First-principles data

Task: estimate the PET-MAD-S 1.6 (machine-learned potential) result for Hg2MgSTe2 (I-4m2, #119).
Answer: G_H 9.69 GPa, E_Hill 26.96 GPa, single-crystal elastic constant C11 62.22 GPa, single-crystal elastic constant C12 23.98 GPa, single-crystal elastic constant C13 37.23 GPa and single-crystal elastic constant C33 49.75 GPa

Task: estimate the DFT (PBEsol) result for CaSc2O4 (Pnma, #62) (uniaxial [010] strain of +1.5%).
Answer: calculated bandgap energy 3.4 eV